DFT results

| Compound | Symmetry | Case | Theory | Remark | Result |
|---|---|---|---|---|---|
| Dy2TeS2 | Pnma | - | HSE06 hybrid DFT | 4f moments left out | net spin moment 0.0 Bohr magnetons per atom |
| Mg2HgZn2Se5 | Cmc21 | temperature: 600, bands: hse06, carriers: holes, doping: 19 | r2SCAN's bands fitted to HSE06's (with spin-orbit coupling) | - | band gap used in the calculation (HSE06 with spin-orbit coupling) 2.09 eV |
| Na3SbO4 | P2/c | (011) surface plane | r2SCAN+rVV10 | - | E_surf 0.9 J m-2 |
| GaHf3N2 | P63/mmc | - | r2SCAN meta-GGA | - | volume 14 Å³/atom |
| PbPd2O4 | I41/a | (110) surface plane | r2SCAN meta-GGA | - | workfunction 5.6 eV |
| Bi24O33(AsO4)2 | P222 | - | r2SCAN meta-GGA | without LO-TO splitting | ω_max(Γ) 782 cm^-1 |
| Sr4BiAsO | I4mm | - | r2SCAN meta-GGA | - | volume 30 Å³/atom |
| Rh3Te2 | Cmcm | - | the bands' velocities (r2SCAN, with PBEsol's spin-orbit correction) | - | r2SCAN plasma frequency 3.54 eV |
| Heusler Co2TiGe | - | - | r2SCAN meta-GGA | - | volume 12 Å³/atom |
| ErSiO | P-3m1 | - | r2SCAN+rVV10 | 4f moments left out | net spin moment 0.0 Bohr magnetons per atom |
| SrIr2O6 | P-31m | (0001) surface plane | r2SCAN meta-GGA | - | E_surf 0.9 J m-2 |
| V3Zn2N | P4132 | - | r2SCAN meta-GGA | - | bulk modulus K 210 GPa |
| HfSnO4 | Cmmm | - | r2SCAN meta-GGA | - | largest principal value of the r2SCAN BTE lattice thermal conductivity tensor at room temperature 46.77 W/mK |
| Sr2Au3As | Fmmm | wavelength: 1550, thickness: 10 | PBEsol, from the optical spectrum | - | ω_p,intra 3.13 eV |
| SrGaAsO | P63mc | temperature: 300 | Boltzmann equation in the hybrid HSE06 | - | orientationally averaged κ_ph at room temperature from the BTE with HSE06 force constants 8.26 W/mK; HSE06 Boltzmann-transport lattice thermal conductivity κ_l along the poorest-conducting direction at room temperature 4.51 W/mK; anisotropy factor κ_lat(max)/κ_lat(min) at room temperature from the BTE with the HSE06 hybrid functional 2.24; mean ratio of phonon linewidth to phonon frequency at room temperature from the Boltzmann equation with HSE06 force constants 1.00 %; κ_C/(κ_P + κ_C) at room temperature (phonon BTE, HSE06) 0.75 % |
| Cu2ZnSiSe2S2 | C2 | (101) surface plane | r2SCAN meta-GGA | - | E_surf 0.5 J m-2 |
| Rb3FeO3 | C2/m | - | r2SCAN, calibrated | - | Fe-57 chemical isomer shift 0.24 mm/s |
| TaRu2 | Pnma | (110) surface plane | r2SCAN meta-GGA | - | workfunction 4.2 eV |
| Pr3O4Br | Cmcm | - | r2SCAN meta-GGA | - | optical dielectric constant 3.89; lowest zone-center optical phonon frequency 25 cm^-1; highest optical phonon frequency for q → 0 including the nonanalytic term 589 cm^-1 |
| CaCu2S2 | P-3m1 | - | optB86b-vdW | - | enthalpy of formation -1.0 eV per atom |
| AgCdGaTe3 | Cc | (010) surface plane | r2SCAN+rVV10 | - | VBM depth below vacuum 5.1 eV |
| Sc3TeI7 | P3m1 | - | DD-r2SCANH with spin-orbit coupling | - | DD-r²SCANH direct–fundamental gap difference E_g,dir − E_g 0.01 eV |
| Th2S3-type Ti2O3 | Pnma | - | DD-RSH-CAM | - | computed difference between the lowest direct and fundamental band gaps (E_dir − E_g) in DD-RSH-CAM 0.13 eV |
| Zr3NbC4 | Cmmm | - | r2SCAN meta-GGA | - | net spin moment 0.0 Bohr magnetons per atom |
| SmCuAl | P-62m | - | r2SCAN meta-GGA | - | bulk modulus K 81 GPa |
| Y2N | P-3m1 | - | vdW-DF-cx | - | net spin moment 0.0 Bohr magnetons per atom |
| HfZrN2 | P4/mmm | - | r2SCAN meta-GGA | - | net spin moment 0.0 Bohr magnetons per atom |
| Ga2Se5 | C2/m | - | r2SCAN with independent particles and HSE06's gap, where absorption reaches 1 per μm | by direct transitions alone, 0.49 eV above the indirect gap | photon energy at which the absorption coefficient reaches 1 μm⁻¹ 2.24 eV |
| orthorhombic ZnGeN2 | Pna21 | - | r2SCAN meta-GGA | - | net spin moment 0.0 Bohr magnetons per atom |
| Ga2AlN3 | Cmc21 | temperature: 300 | r2SCAN meta-GGA | - | κ_L,c(300 K) from DFT (r2SCAN) + phonon BTE 127.37 W/mK |
| Ti5Ga3B | P63/mcm | - | r2SCAN meta-GGA | - | root-mean-square band velocity at E_F 2.00 10⁵ m/s; plasma frequency ω_p along a 1.43 eV; plasma frequency ω_p along b 1.43 eV; plasma frequency ω_p along c 2.50 eV |
| Ge4SiS6 | Cc | - | HSE06 hybrid DFT | - | computed minimum direct band gap 2.33 eV |